Relaxed structures from a DFT study of the fcc Cu(111) / 28.6 O atoms per nm² / fcc Cu(111) junction

They can include metastable forms and reference structures, such as a clean host or a free molecule. Learned potentials proposed many of the starting structures, and made any amorphous part.

One of the parted halves (Cu74O13), relaxed in r2SCAN with the first 24 atoms held:
87
Lattice="8.7589 0 0 -4.3794 7.5854 0 0 0 37" pbc="T T F"
Cu 2.751 0.009 28.291
Cu 7.131 0.009 28.291
Cu 0.562 1.274 28.291
Cu 4.941 1.274 28.291
Cu 2.751 2.538 28.291
Cu 7.131 2.538 28.291
Cu 0.562 3.802 28.291
Cu 4.941 3.802 28.291
Cu -1.628 5.066 28.291
Cu 2.751 5.066 28.291
Cu 0.562 6.33 28.291
Cu 4.941 6.33 28.291
Cu 4.211 0.009 30.355
Cu 8.59 0.009 30.355
Cu 2.021 1.274 30.355
Cu 6.401 1.274 30.355
Cu -0.168 2.538 30.355
Cu 4.211 2.538 30.355
Cu 2.021 3.802 30.355
Cu 6.401 3.802 30.355
Cu -0.168 5.066 30.355
Cu 4.211 5.066 30.355
Cu -2.358 6.33 30.355
Cu 2.021 6.33 30.355
Cu 5.3 5.833 16.323
Cu 7.5 2.114 16.455
O 3.6 5.179 16.581
O -1.773 6.519 16.585
O 5.788 1.513 16.668
O 0.452 2.717 16.68
Cu 2.817 0.447 17.568
Cu 3.387 3.678 17.582
Cu 0.596 4.268 17.61
Cu 1.226 7.553 17.606
Cu 0.442 1.393 17.943
Cu 3.679 6.403 17.942
Cu 5.811 2.818 17.956
Cu -1.834 5.323 17.972
O 3.08 2.062 18.495
O 0.863 5.922 18.458
O -0.004 0.049 19.155
O 6.328 4.085 19.231
Cu 2.124 5.441 19.732
Cu 4.394 1.677 19.751
Cu 1.853 2.442 19.841
Cu -0.356 6.347 19.812
Cu 7.318 0.674 20.081
Cu -0.997 3.458 20.184
Cu 4.853 4.541 20.226
Cu -3.007 7.173 20.273
O 5.842 1.408 20.869
O 0.486 2.782 21.036
O 3.294 5.009 21.087
O -1.508 6.719 21.216
Cu 1.203 7.51 21.929
Cu 3.101 0.912 22.026
Cu 3.229 3.317 22.048
Cu 0.693 4.357 21.985
Cu -2.111 5.112 22.149
Cu 3.929 6.523 22.11
Cu 0.426 1.2 22.168
Cu 5.767 2.849 22.153
O 0.795 5.985 22.856
Cu 6.437 1.276 24.115
Cu 4.22 2.469 24.095
Cu 4.289 4.991 24.081
Cu 4.2 0.023 24.175
Cu 8.627 0.044 24.217
Cu 2.014 1.308 24.156
Cu -0.169 2.562 24.174
Cu 2.047 3.771 24.202
Cu 6.411 3.802 24.226
Cu -0.26 5.038 24.238
Cu 2.196 6.315 24.178
Cu -2.4 6.384 24.215
Cu 5.692 0.003 26.21
Cu 3.491 1.271 26.223
Cu 7.856 1.278 26.238
Cu 1.29 2.543 26.244
Cu 5.666 2.517 26.219
Cu 3.506 3.8 26.211
Cu 1.305 5.067 26.231
Cu -0.898 6.343 26.247
Cu 3.509 6.316 26.218
Cu 1.307 0.032 26.263
Cu -0.892 3.803 26.254
Cu 5.678 5.071 26.25

One of the parted halves (Cu54O4), relaxed in r2SCAN with the first 24 atoms held:
58
Lattice="8.7589 0 0 -4.3794 7.5854 0 0 0 37" pbc="T T F"
Cu 2.92 0 6.5
Cu 7.299 0 6.5
Cu 0.73 1.264 6.5
Cu 5.109 1.264 6.5
Cu -1.46 2.528 6.5
Cu 2.92 2.528 6.5
Cu 0.73 3.793 6.5
Cu 5.109 3.793 6.5
Cu -1.46 5.057 6.5
Cu 2.92 5.057 6.5
Cu -3.65 6.321 6.5
Cu 0.73 6.321 6.5
Cu 1.46 0 8.564
Cu 5.839 0 8.564
Cu -0.73 1.264 8.564
Cu 3.65 1.264 8.564
Cu 1.46 2.528 8.564
Cu 5.839 2.528 8.564
Cu -0.73 3.793 8.564
Cu 3.65 3.793 8.564
Cu -2.92 5.057 8.564
Cu 1.46 5.057 8.564
Cu -0.73 6.321 8.564
Cu 3.65 6.321 8.564
Cu 4.38 0.02 10.584
Cu 2.213 1.281 10.636
Cu -0.002 2.505 10.621
Cu 4.386 2.529 10.634
Cu 2.208 3.787 10.605
Cu -0.008 5.044 10.573
Cu 4.409 5.066 10.624
Cu 2.211 6.332 10.567
Cu -4.36 7.568 10.645
Cu 6.588 1.28 10.66
Cu -2.154 3.76 10.675
Cu -2.186 6.324 10.652
Cu 0.718 6.277 12.519
Cu 0.786 1.251 12.619
Cu 0.735 3.822 12.584
Cu 5.165 3.783 12.638
Cu 2.898 5.102 12.601
Cu 2.959 0.019 12.674
Cu 5.124 1.274 12.693
Cu 2.959 2.594 12.734
Cu -1.431 5.068 12.683
Cu 2.885 7.552 12.665
Cu -3.625 6.285 12.773
Cu -1.416 2.524 12.909
Cu 1.285 7.294 14.517
O -0.53 2.046 14.647
Cu 8.599 0.255 14.736
Cu 1.19 2.639 14.712
Cu 3.997 4.579 14.737
Cu 3.63 1.318 14.937
O 2.983 3.051 14.912
O 4.972 6.142 14.898
Cu -1.955 6.54 14.9
O -0.337 7.2 15.45

One of the parted halves (Cu74O15), relaxed in r2SCAN with the first 24 atoms held:
89
Lattice="8.7589 0 0 -4.3794 7.5854 0 0 0 37" pbc="T T F"
Cu 2.751 0.009 28.291
Cu 7.131 0.009 28.291
Cu 0.562 1.274 28.291
Cu 4.941 1.274 28.291
Cu 2.751 2.538 28.291
Cu 7.131 2.538 28.291
Cu 0.562 3.802 28.291
Cu 4.941 3.802 28.291
Cu -1.628 5.066 28.291
Cu 2.751 5.066 28.291
Cu 0.562 6.33 28.291
Cu 4.941 6.33 28.291
Cu 4.211 0.009 30.355
Cu 8.59 0.009 30.355
Cu 2.021 1.274 30.355
Cu 6.401 1.274 30.355
Cu -0.168 2.538 30.355
Cu 4.211 2.538 30.355
Cu 2.021 3.802 30.355
Cu 6.401 3.802 30.355
Cu -0.168 5.066 30.355
Cu 4.211 5.066 30.355
Cu -2.358 6.33 30.355
Cu 2.021 6.33 30.355
Cu -3.555 6.59 15.996
Cu -1.33 2.796 16.055
O 3.496 5.961 16.212
O 5.733 2.169 16.323
O 0.384 3.398 16.286
O -1.851 7.209 16.251
Cu 2.747 1.158 17.194
Cu 3.351 4.431 17.171
Cu 5.529 0.63 17.27
Cu 0.528 4.931 17.257
Cu 0.322 2.102 17.585
Cu 5.78 3.448 17.637
Cu -1.922 5.996 17.622
Cu 3.544 7.163 17.589
O 3.13 2.786 18.038
O 0.799 6.577 18.129
O -0.281 0.843 18.831
O -2.497 4.753 18.886
Cu 1.839 3.232 19.281
Cu 4.314 2.33 19.402
Cu 2.041 6.071 19.423
Cu -0.444 7.147 19.404
Cu -0.985 4.149 19.715
Cu 1.23 0.468 19.796
Cu 6.996 1.401 19.759
Cu 4.749 5.197 19.829
O 0.553 3.588 20.556
O 2.781 0.178 20.741
O 5.519 1.887 20.747
O 3.207 5.538 20.775
Cu 0.001 2.243 21.686
Cu 0.638 4.993 21.733
Cu -2.282 6.336 21.68
Cu 5.285 0.365 21.799
Cu 5.655 3.407 21.804
Cu 3.482 7.071 21.773
Cu 3.175 4.028 22.014
Cu 2.943 1.626 22.054
O 7.902 1.044 22.77
O 5.837 4.997 22.751
O 0.637 6.435 22.847
Cu 4.185 2.562 23.982
Cu 6.375 1.319 24.133
Cu 2.025 3.739 24.114
Cu 4.213 5.056 24.122
Cu 4.154 0.101 24.175
Cu 2.016 1.283 24.245
Cu -0.132 2.569 24.218
Cu 6.448 3.79 24.237
Cu -0.152 5.036 24.217
Cu 2.123 6.286 24.169
Cu -2.335 6.366 24.245
Cu 4.269 7.576 24.263
Cu 5.688 0.006 26.208
Cu 3.507 1.285 26.234
Cu 5.657 2.527 26.185
Cu -0.886 3.809 26.24
Cu 3.493 3.797 26.198
Cu 1.316 5.058 26.233
Cu -0.879 6.339 26.246
Cu 3.492 6.311 26.219
Cu 1.306 0.012 26.262
Cu 7.854 1.273 26.252
Cu 1.294 2.548 26.26
Cu 5.673 5.061 26.253

One of the parted halves (Cu78O15), relaxed in r2SCAN with the first 24 atoms held:
93
Lattice="8.7589 0 0 -4.3794 7.5854 0 0 0 37" pbc="T T F"
Cu 2.92 0 6.5
Cu 7.299 0 6.5
Cu 0.73 1.264 6.5
Cu 5.109 1.264 6.5
Cu -1.46 2.528 6.5
Cu 2.92 2.528 6.5
Cu 0.73 3.793 6.5
Cu 5.109 3.793 6.5
Cu -1.46 5.057 6.5
Cu 2.92 5.057 6.5
Cu -3.65 6.321 6.5
Cu 0.73 6.321 6.5
Cu 1.46 0 8.564
Cu 5.839 0 8.564
Cu -0.73 1.264 8.564
Cu 3.65 1.264 8.564
Cu 1.46 2.528 8.564
Cu 5.839 2.528 8.564
Cu -0.73 3.793 8.564
Cu 3.65 3.793 8.564
Cu -2.92 5.057 8.564
Cu 1.46 5.057 8.564
Cu -0.73 6.321 8.564
Cu 3.65 6.321 8.564
Cu 4.395 0.014 10.604
Cu 2.183 1.267 10.593
Cu 0.003 2.537 10.605
Cu 4.392 2.516 10.646
Cu 2.204 3.806 10.593
Cu 4.395 5.039 10.619
Cu 0.012 5.073 10.608
Cu -2.177 6.315 10.613
Cu 2.209 6.345 10.632
Cu 4.384 7.561 10.617
Cu 6.58 1.26 10.675
Cu -2.162 3.789 10.659
Cu 2.929 0.042 12.611
Cu 0.712 1.221 12.613
Cu 2.901 2.515 12.618
Cu 0.724 3.826 12.608
Cu 2.923 5.098 12.638
Cu -1.415 2.502 12.739
Cu 5.086 3.685 12.666
Cu -1.334 5.124 12.705
Cu -3.627 6.328 12.669
Cu 0.752 6.403 12.67
Cu 5.125 1.238 12.775
Cu 2.971 7.566 12.821
O 5.828 4.87 14.035
O 2.107 3.225 14.312
Cu 1.261 5.183 14.647
Cu 0.32 2.436 14.672
Cu 0.404 0.057 14.811
Cu -0.609 6.783 14.756
Cu 6.957 1.237 14.884
Cu 3.677 2.494 14.988
Cu 4.258 5.171 14.966
Cu -1.514 4.3 15.1
O 5.281 1.842 15.681
O -2.207 7.434 15.693
O 2.725 5.493 15.945
O -0.118 3.721 16.189
Cu 5.033 0.478 16.877
Cu 2.273 1.199 16.942
Cu 5.474 3.226 16.901
Cu -2.585 6.081 16.894
Cu 3.265 6.978 16.858
Cu 2.712 4.077 17.142
Cu -0.464 2.247 17.209
Cu 0.108 5.132 17.331
O 5.836 4.652 18.017
O 8.078 0.663 18.121
O 2.267 2.596 18.156
O 0.523 6.738 18.151
Cu -1.499 3.787 19.047
Cu 6.632 1.308 19.102
Cu 3.778 2.212 19.148
Cu 0.718 0.082 19.181
Cu 4.451 5.01 19.178
Cu 1.964 6.165 19.205
Cu -0.918 7.093 19.262
Cu 0.775 2.907 19.42
O 5.176 1.63 20.143
Cu 0.133 5.096 20.246
O 3.214 5.575 20.375
O -2.347 7.256 20.42
Cu 6.02 2.942 21.045
Cu 2.299 4.181 21.097
Cu 1.807 1.33 21.197
Cu -2.075 5.583 21.17
Cu -0.187 3.407 21.869
O 1.537 2.86 22.096
O -1.87 4.075 22.142

One of the parted halves (Cu50O4), relaxed in r2SCAN with the first 24 atoms held:
54
Lattice="8.7589 0 0 -4.3794 7.5854 0 0 0 37" pbc="T T F"
Cu 2.751 0.009 28.291
Cu 7.131 0.009 28.291
Cu 0.562 1.274 28.291
Cu 4.941 1.274 28.291
Cu 2.751 2.538 28.291
Cu 7.131 2.538 28.291
Cu 0.562 3.802 28.291
Cu 4.941 3.802 28.291
Cu -1.628 5.066 28.291
Cu 2.751 5.066 28.291
Cu 0.562 6.33 28.291
Cu 4.941 6.33 28.291
Cu 4.211 0.009 30.355
Cu 8.59 0.009 30.355
Cu 2.021 1.274 30.355
Cu 6.401 1.274 30.355
Cu -0.168 2.538 30.355
Cu 4.211 2.538 30.355
Cu 2.021 3.802 30.355
Cu 6.401 3.802 30.355
Cu -0.168 5.066 30.355
Cu 4.211 5.066 30.355
Cu -2.358 6.33 30.355
Cu 2.021 6.33 30.355
O 1.765 5.755 21.397
Cu 3.397 6.08 22.122
Cu 1.107 7.262 22.158
Cu 1.516 4.29 22.466
O 4.916 1.239 22.916
O 4.998 6.352 22.923
O 1.321 2.591 23.008
Cu 6.464 1.287 24.127
Cu -0.173 2.61 24.134
Cu 8.572 0.049 24.157
Cu 2.044 1.365 24.215
Cu 4.242 2.584 24.155
Cu 4.247 4.998 24.207
Cu -0.148 5.087 24.209
Cu -2.296 6.339 24.159
Cu 2.027 6.26 24.248
Cu -0.225 7.579 24.236
Cu 6.45 3.808 24.292
Cu 1.308 0.022 26.223
Cu 3.477 1.282 26.249
Cu 7.861 1.285 26.177
Cu 5.657 2.527 26.244
Cu 3.476 3.798 26.175
Cu -0.9 6.328 26.218
Cu 3.49 6.335 26.248
Cu 1.312 7.581 26.246
Cu 1.298 2.55 26.269
Cu -0.873 3.798 26.257
Cu 1.312 5.05 26.253
Cu 5.665 5.069 26.263

One of the parted halves (Cu78O14), relaxed in r2SCAN with the first 24 atoms held:
92
Lattice="8.7589 0 0 -4.3794 7.5854 0 0 0 37" pbc="T T F"
Cu 2.92 0 6.5
Cu 7.299 0 6.5
Cu 0.73 1.264 6.5
Cu 5.109 1.264 6.5
Cu -1.46 2.528 6.5
Cu 2.92 2.528 6.5
Cu 0.73 3.793 6.5
Cu 5.109 3.793 6.5
Cu -1.46 5.057 6.5
Cu 2.92 5.057 6.5
Cu -3.65 6.321 6.5
Cu 0.73 6.321 6.5
Cu 1.46 0 8.564
Cu 5.839 0 8.564
Cu -0.73 1.264 8.564
Cu 3.65 1.264 8.564
Cu 1.46 2.528 8.564
Cu 5.839 2.528 8.564
Cu -0.73 3.793 8.564
Cu 3.65 3.793 8.564
Cu -2.92 5.057 8.564
Cu 1.46 5.057 8.564
Cu -0.73 6.321 8.564
Cu 3.65 6.321 8.564
Cu 0.014 0.01 10.613
Cu 2.172 1.274 10.614
Cu 6.573 1.264 10.636
Cu 0.011 2.536 10.64
Cu 4.391 2.512 10.631
Cu -2.175 3.796 10.62
Cu 2.196 3.791 10.627
Cu 4.397 5.05 10.631
Cu 0.016 5.055 10.611
Cu -2.181 6.336 10.615
Cu 2.224 6.315 10.598
Cu -0.003 7.584 10.609
Cu -1.364 5.167 12.634
Cu 0.797 6.303 12.619
Cu 2.882 0.059 12.669
Cu 5.124 1.17 12.723
Cu -1.442 2.513 12.677
Cu 2.946 2.514 12.675
Cu 5.093 3.695 12.659
Cu 0.769 3.799 12.725
Cu 2.961 5.024 12.689
Cu -3.665 6.356 12.667
Cu 2.949 7.561 12.667
Cu 0.693 1.302 12.771
O -2.328 4.275 14.063
Cu 1.758 2.563 14.749
Cu 2.114 6.322 14.651
Cu -0.201 7.054 14.654
Cu 1.182 0.059 14.781
Cu 7.739 1.14 14.783
Cu 4.216 2.217 14.786
Cu -0.763 3.885 14.943
Cu 4.92 4.907 14.897
O 5.981 1.703 15.528
O 3.374 5.388 15.776
O -1.682 7.113 15.863
O 0.651 3.509 16.065
Cu 5.705 0.29 16.662
Cu 6.109 2.982 16.834
Cu 3.316 3.849 16.792
Cu 3.932 6.821 16.78
Cu 2.9 1.061 16.855
Cu -2.021 5.747 17.018
Cu 0.218 2.051 17.088
Cu 0.744 4.888 17.281
O 3.009 2.496 18.001
O 1.1 6.582 17.965
O -0.037 0.504 18.051
O -2.357 4.299 18.082
Cu 7.261 1.108 19.036
Cu -0.809 3.548 18.999
Cu 4.447 2.041 19.064
Cu 2.532 6.063 19.061
Cu -0.3 6.945 19.131
Cu -3.017 7.5 19.108
Cu 1.512 2.844 19.241
Cu 5.037 4.849 19.18
O 5.806 1.413 20.086
Cu 0.746 4.966 20.139
O 3.771 5.534 20.273
O -1.688 7.115 20.342
Cu 6.634 2.745 20.981
Cu 2.918 4.098 20.991
Cu 2.462 1.216 21.064
Cu -1.445 5.441 21.098
Cu 0.426 3.266 21.741
O 2.167 2.746 21.95
O -1.261 3.915 22.045

One of the parted halves (Cu50O5), relaxed in r2SCAN with the first 24 atoms held:
55
Lattice="8.7589 0 0 -4.3794 7.5854 0 0 0 37" pbc="T T F"
Cu 2.751 0.009 28.291
Cu 7.131 0.009 28.291
Cu 0.562 1.274 28.291
Cu 4.941 1.274 28.291
Cu 2.751 2.538 28.291
Cu 7.131 2.538 28.291
Cu 0.562 3.802 28.291
Cu 4.941 3.802 28.291
Cu -1.628 5.066 28.291
Cu 2.751 5.066 28.291
Cu 0.562 6.33 28.291
Cu 4.941 6.33 28.291
Cu 4.211 0.009 30.355
Cu 8.59 0.009 30.355
Cu 2.021 1.274 30.355
Cu 6.401 1.274 30.355
Cu -0.168 2.538 30.355
Cu 4.211 2.538 30.355
Cu 2.021 3.802 30.355
Cu 6.401 3.802 30.355
Cu -0.168 5.066 30.355
Cu 4.211 5.066 30.355
Cu -2.358 6.33 30.355
Cu 2.021 6.33 30.355
O 1.872 5.864 21.364
Cu 3.481 6.27 22.1
Cu 1.054 7.27 22.15
Cu 1.871 4.422 22.499
O 4.691 1.155 22.923
O -3.696 6.481 22.936
O 7.211 2.634 23.049
O 2.045 2.739 23.172
Cu 0.209 2.688 23.342
Cu 6.407 1.236 24.091
Cu 4.073 2.631 24.088
Cu 8.579 0.103 24.213
Cu 6.427 3.831 24.222
Cu -0.086 5.036 24.2
Cu 4.245 5.06 24.188
Cu -2.277 6.31 24.195
Cu 2.05 6.296 24.247
Cu 2.016 1.226 24.302
Cu -0.204 7.527 24.284
Cu 5.703 0.015 26.243
Cu 7.855 1.297 26.198
Cu 5.638 2.532 26.197
Cu 1.27 2.553 26.247
Cu -0.88 3.798 26.249
Cu 3.469 3.817 26.183
Cu 5.669 5.04 26.238
Cu -0.893 6.3 26.235
Cu 1.3 0.001 26.267
Cu 3.481 1.29 26.272
Cu 1.312 5.055 26.258
Cu 3.489 6.344 26.254

One of the parted halves (Cu78O16), relaxed in r2SCAN with the first 24 atoms held:
94
Lattice="8.7589 0 0 -4.3794 7.5854 0 0 0 37" pbc="T T F"
Cu 2.92 0 6.5
Cu 7.299 0 6.5
Cu 0.73 1.264 6.5
Cu 5.109 1.264 6.5
Cu -1.46 2.528 6.5
Cu 2.92 2.528 6.5
Cu 0.73 3.793 6.5
Cu 5.109 3.793 6.5
Cu -1.46 5.057 6.5
Cu 2.92 5.057 6.5
Cu -3.65 6.321 6.5
Cu 0.73 6.321 6.5
Cu 1.46 0 8.564
Cu 5.839 0 8.564
Cu -0.73 1.264 8.564
Cu 3.65 1.264 8.564
Cu 1.46 2.528 8.564
Cu 5.839 2.528 8.564
Cu -0.73 3.793 8.564
Cu 3.65 3.793 8.564
Cu -2.92 5.057 8.564
Cu 1.46 5.057 8.564
Cu -0.73 6.321 8.564
Cu 3.65 6.321 8.564
Cu 2.188 1.271 10.616
Cu 6.58 1.263 10.645
Cu 0.002 2.539 10.61
Cu 4.376 2.521 10.649
Cu -2.172 3.776 10.642
Cu 2.205 3.794 10.599
Cu 4.403 5.044 10.608
Cu 0.018 5.08 10.633
Cu -2.173 6.317 10.611
Cu 2.204 6.343 10.626
Cu -4.363 7.564 10.606
Cu 0.017 7.58 10.618
Cu 2.923 0.028 12.631
Cu 0.721 1.242 12.631
Cu 0.721 3.811 12.626
Cu 2.963 5.085 12.596
Cu 5.112 1.261 12.694
Cu -1.436 2.487 12.748
Cu 2.893 2.522 12.685
Cu 5.075 3.686 12.678
Cu -1.374 5.073 12.656
Cu -3.624 6.34 12.666
Cu 0.754 6.37 12.709
Cu 3.005 7.583 12.718
O 5.874 4.909 14.002
O 2.04 3.134 14.446
O 0.997 6.808 14.61
Cu 0.129 2.445 14.709
Cu 1.588 5.005 14.667
Cu 0.246 0.055 14.771
Cu 6.744 1.031 14.817
Cu -0.755 7.122 15.036
Cu 3.67 2.482 15.097
Cu 4.384 5.127 15.067
Cu -1.551 4.396 15.171
O 5.295 1.921 15.828
O -2.425 7.496 15.762
O 2.917 5.389 16.149
O -0.121 3.855 16.21
Cu 5.508 3.316 17.016
Cu -2.667 6.136 17.002
Cu 3.298 6.968 16.978
Cu 5.014 0.613 17.112
Cu 2.228 1.207 17.056
Cu -0.477 2.395 17.254
Cu 2.803 4.017 17.362
Cu 0.142 5.112 17.532
O 8.061 0.783 18.114
O 5.844 4.722 18.162
O 2.323 2.535 18.338
O 0.554 6.765 18.292
Cu 0.672 0.153 19.194
Cu 6.666 1.377 19.191
Cu -1.486 3.868 19.185
Cu 3.855 2.196 19.311
Cu 4.466 5.061 19.34
Cu -0.933 7.128 19.34
Cu 1.99 6.217 19.364
Cu 0.796 3.06 19.462
O 5.265 1.66 20.313
Cu 0.129 5.191 20.404
O -2.404 7.317 20.447
O 3.228 5.614 20.541
Cu 6.056 3.017 21.187
Cu 2.288 4.222 21.232
Cu 1.757 1.379 21.252
Cu -2.11 5.676 21.262
Cu -0.202 3.489 21.995
O 1.505 2.888 22.192
O -1.872 4.196 22.27

One of the parted halves (Cu50O3), relaxed in r2SCAN with the first 24 atoms held:
53
Lattice="8.7589 0 0 -4.3794 7.5854 0 0 0 37" pbc="T T F"
Cu 2.751 0.009 28.291
Cu 7.131 0.009 28.291
Cu 0.562 1.274 28.291
Cu 4.941 1.274 28.291
Cu 2.751 2.538 28.291
Cu 7.131 2.538 28.291
Cu 0.562 3.802 28.291
Cu 4.941 3.802 28.291
Cu -1.628 5.066 28.291
Cu 2.751 5.066 28.291
Cu 0.562 6.33 28.291
Cu 4.941 6.33 28.291
Cu 4.211 0.009 30.355
Cu 8.59 0.009 30.355
Cu 2.021 1.274 30.355
Cu 6.401 1.274 30.355
Cu -0.168 2.538 30.355
Cu 4.211 2.538 30.355
Cu 2.021 3.802 30.355
Cu 6.401 3.802 30.355
Cu -0.168 5.066 30.355
Cu 4.211 5.066 30.355
Cu -2.358 6.33 30.355
Cu 2.021 6.33 30.355
O 4.097 7.359 21.942
Cu 4.718 5.682 22.22
Cu 2.335 7.057 22.215
O 5.013 3.964 22.868
O 0.696 6.469 22.866
Cu 8.64 0.068 23.9
Cu 4.215 2.553 24.034
Cu -0.134 5.068 24.028
Cu 4.193 0.092 24.077
Cu 6.504 3.819 24.074
Cu 2.035 1.297 24.21
Cu 6.443 1.266 24.219
Cu -0.133 2.546 24.212
Cu -2.362 6.347 24.213
Cu 2.007 3.752 24.287
Cu 4.167 5.049 24.374
Cu 2.05 6.274 24.373
Cu 1.277 0.005 26.203
Cu 3.519 1.281 26.163
Cu 7.88 1.25 26.208
Cu 5.686 2.552 26.196
Cu -0.895 3.829 26.161
Cu -0.88 6.341 26.196
Cu 5.666 0.033 26.271
Cu 1.29 2.517 26.278
Cu 3.486 3.779 26.286
Cu 1.285 5.052 26.283
Cu 5.71 5.066 26.272
Cu 3.5 6.346 26.272

One of the parted halves (Cu54O5), relaxed in r2SCAN with the first 24 atoms held:
59
Lattice="8.7589 0 0 -4.3794 7.5854 0 0 0 37" pbc="T T F"
Cu 2.92 0 6.5
Cu 7.299 0 6.5
Cu 0.73 1.264 6.5
Cu 5.109 1.264 6.5
Cu -1.46 2.528 6.5
Cu 2.92 2.528 6.5
Cu 0.73 3.793 6.5
Cu 5.109 3.793 6.5
Cu -1.46 5.057 6.5
Cu 2.92 5.057 6.5
Cu -3.65 6.321 6.5
Cu 0.73 6.321 6.5
Cu 1.46 0 8.564
Cu 5.839 0 8.564
Cu -0.73 1.264 8.564
Cu 3.65 1.264 8.564
Cu 1.46 2.528 8.564
Cu 5.839 2.528 8.564
Cu -0.73 3.793 8.564
Cu 3.65 3.793 8.564
Cu -2.92 5.057 8.564
Cu 1.46 5.057 8.564
Cu -0.73 6.321 8.564
Cu 3.65 6.321 8.564
Cu 0.012 0.008 10.585
Cu 4.398 0.025 10.636
Cu 2.2 1.282 10.626
Cu 6.57 1.287 10.636
Cu 2.2 3.774 10.627
Cu 6.57 3.769 10.635
Cu 0.012 5.048 10.585
Cu 4.397 5.031 10.636
Cu -2.169 6.336 10.585
Cu 2.211 6.305 10.585
Cu -0.012 2.528 10.663
Cu 4.405 2.528 10.698
Cu -1.442 5.097 12.566
Cu 0.714 6.277 12.59
Cu -3.665 6.363 12.591
Cu 2.936 7.545 12.566
Cu 0.768 1.276 12.673
Cu 2.989 2.527 12.712
Cu 0.769 3.779 12.672
Cu 2.928 5.068 12.664
Cu -1.451 7.572 12.662
Cu 5.144 1.219 12.782
Cu -1.418 2.528 12.828
Cu 5.143 3.836 12.779
O 6.632 0.921 14.264
O -2.126 4.118 14.259
O 3.288 2.519 14.613
Cu 8.347 0.393 14.778
Cu -0.411 4.648 14.777
Cu -2.744 5.789 14.772
Cu 1.637 6.835 14.773
Cu 2.189 1.101 14.858
Cu 2.19 3.939 14.858
O 1.132 5.261 15.51
O -3.248 7.363 15.509

One of the parted halves (Cu74O14), relaxed in r2SCAN with the first 24 atoms held:
88
Lattice="8.7589 0 0 -4.3794 7.5854 0 0 0 37" pbc="T T F"
Cu 2.751 0.009 28.291
Cu 7.131 0.009 28.291
Cu 0.562 1.274 28.291
Cu 4.941 1.274 28.291
Cu 2.751 2.538 28.291
Cu 7.131 2.538 28.291
Cu 0.562 3.802 28.291
Cu 4.941 3.802 28.291
Cu -1.628 5.066 28.291
Cu 2.751 5.066 28.291
Cu 0.562 6.33 28.291
Cu 4.941 6.33 28.291
Cu 4.211 0.009 30.355
Cu 8.59 0.009 30.355
Cu 2.021 1.274 30.355
Cu 6.401 1.274 30.355
Cu -0.168 2.538 30.355
Cu 4.211 2.538 30.355
Cu 2.021 3.802 30.355
Cu 6.401 3.802 30.355
Cu -0.168 5.066 30.355
Cu 4.211 5.066 30.355
Cu -2.358 6.33 30.355
Cu 2.021 6.33 30.355
Cu 7.295 2.381 16.325
Cu 5.03 6.241 16.329
O 0.279 2.932 16.514
O -2.05 6.944 16.524
O 5.59 1.786 16.649
O 3.371 5.51 16.627
Cu 0.384 4.491 17.429
Cu 5.339 0.247 17.569
Cu 2.565 0.823 17.582
Cu 3.204 3.998 17.639
Cu -1.982 5.619 17.795
Cu 0.173 1.731 17.898
Cu 3.401 6.8 17.929
Cu 5.716 2.98 18.03
O 0.507 6.155 18.278
O 2.961 2.374 18.562
O -2.497 4.397 19.108
O 8.26 0.529 19.156
Cu 1.783 5.749 19.545
Cu -0.621 6.695 19.675
Cu 4.305 1.722 19.821
Cu 1.617 2.66 19.814
Cu 4.631 4.93 19.781
Cu 6.608 1.124 19.903
Cu -1.17 3.583 20.079
Cu -3.434 7.544 20.12
O 3.13 5.425 20.739
O -1.898 6.988 20.991
O 0.249 2.939 21.056
Cu 5.363 0.143 21.672
Cu 5.688 2.485 21.72
Cu 2.994 3.9 21.754
Cu 2.855 0.978 21.885
Cu 0.442 4.579 21.908
Cu -2.62 5.564 21.914
Cu -0.727 1.575 22.084
Cu 3.473 6.775 22.063
O 5.254 4.122 22.614
O 0.546 6.217 22.776
O 2.826 2.499 22.935
Cu 6.464 1.24 23.993
Cu 8.607 0.067 24.149
Cu 4.228 5.131 24.095
Cu 2.09 6.323 24.115
Cu 4.196 0.008 24.156
Cu 1.962 1.239 24.248
Cu 4.331 2.47 24.23
Cu 1.992 3.836 24.218
Cu 6.463 3.786 24.153
Cu -0.166 2.561 24.256
Cu -0.215 5.053 24.26
Cu -2.365 6.375 24.269
Cu 5.689 0.017 26.191
Cu 3.504 1.265 26.237
Cu 7.859 1.265 26.245
Cu 5.704 2.512 26.212
Cu -0.903 3.817 26.243
Cu 3.507 3.805 26.223
Cu 5.671 5.049 26.235
Cu 1.315 5.077 26.236
Cu 3.49 6.315 26.181
Cu 1.283 0.022 26.258
Cu 1.302 2.551 26.27
Cu -0.894 6.346 26.266
